DFT results

Formula	Case	Theory	Remark	Result
wz-GaN with a cation-site Lu concentration of 33.3%	(0001) film at +2% biaxial strain, one quasi-random Ga32Lu16N48 cell, single domain	LDA	not checked against measurements	elastic constant C11 249 GPa; elastic constant C12 124 GPa; elastic constant C13 118 GPa; elastic constant C33 196 GPa; elastic constant C44 79 GPa
wurtzite ZnO:Zr with 2.08% cation-site substitution and 2.08% of cation sites vacant for charge compensation	stress-free, one quasi-random Zn46ZrO48 cell, single domain	r2SCAN+rVV10	not checked against measurements	elastic constant C11 198 GPa; elastic constant C12 126 GPa; elastic constant C13 109 GPa; elastic constant C33 199 GPa; elastic constant C44 36 GPa
polar orthorhombic (Pca21) ZrO2 with La on 12.5% of the cation sites and Mo on 6.25% of the cation sites	stress-free, one quasi-random Zr26La4Mo2O64 cell, single domain, axis 1 the long one and 3 along the polarization as counted from fluorite	GGA-PBEsol	not checked against measurements	elastic constant C11 262 GPa; elastic constant C22 315 GPa; elastic constant C33 317 GPa; elastic constant C23 121 GPa; elastic constant C13 93 GPa; elastic constant C12 112 GPa
Pr-doped polar orthorhombic Hf$_{0.5}$Zr$_{0.5}$O$_{2}$ (Pca2₁) with Pr on 12.5% of cation sites and charge-compensating vacancies on 3.12% of O sites	stress-free, one quasi-random Hf14Zr14Pr4O62 cell, single domain, axis 1 the long one and 3 along the polarization as counted from fluorite	LDA	not checked against measurements	elastic constant C11 338 GPa; elastic constant C22 370 GPa; elastic constant C33 367 GPa; elastic constant C23 138 GPa; elastic constant C13 130 GPa; elastic constant C12 154 GPa
polar orthorhombic (Pca21) ZrO2 with Sc on 12.5% of the cation sites and compensating vacancies on 3.12% of the O sites	(111) film at 0% biaxial strain, one quasi-random Zr28Sc4O62 cell, single domain, axis 1 the long one and 3 along the polarization as counted from fluorite	LDA	not checked against measurements; the polar phase is strongly distorted	elastic constant C11 314 GPa; elastic constant C22 414 GPa; elastic constant C33 417 GPa; elastic constant C23 143 GPa; elastic constant C13 107 GPa; elastic constant C12 144 GPa
Ge-substituted Pca2₁ Hf$_{0.75}$Zr$_{0.25}$O$_{2}$, 6.25% of cation sites	stress-free, one quasi-random Hf23Zr7Ge2O64 cell, single domain, axis 1 the long one and 3 along the polarization as counted from fluorite	GGA-PBEsol	not checked against measurements	elastic constant C11 304 GPa; elastic constant C22 374 GPa; elastic constant C33 379 GPa; elastic constant C23 130 GPa; elastic constant C13 95 GPa; elastic constant C12 118 GPa
Y,P-codoped polar orthorhombic HfO$_{2}$ (Pca2₁) with 3.12% Y and 3.12% P on the cation sites	stress-free, one quasi-random Hf30YPO64 cell, single domain, axis 1 the long one and 3 along the polarization as counted from fluorite	LDA	not checked against measurements	elastic constant C11 383 GPa; elastic constant C22 381 GPa; elastic constant C33 374 GPa; elastic constant C23 140 GPa; elastic constant C13 129 GPa; elastic constant C12 154 GPa
Al-doped polar orthorhombic ZrO$_{2}$ (Pca2₁) with Al on 12.5% of cation sites and charge-compensating vacancies on 3.12% of O sites	(001) film at +2% biaxial strain, one quasi-random Zr28Al4O62 cell, single domain, axis 1 the long one and 3 along the polarization as counted from fluorite	r2SCAN+rVV10	not checked against measurements; the polar phase is strongly distorted; a more distorted form of the stress-free polar phase is lower	elastic constant C11 190 GPa; elastic constant C22 333 GPa; elastic constant C33 311 GPa; elastic constant C23 117 GPa; elastic constant C13 61 GPa; elastic constant C12 73 GPa